{"compound": "Sc₂Pt₂Ni₂ZnIn", "space_group": "P4̄m2", "method": "r2SCAN+rVV10", "remark": "doubtful: the cell and its end members may not have kept one structure", "ΔH_mix relative to ScPtNiZn (I4̄m2) and ScPtNiIn (I4̄m2) [meV per atom]": 22.65}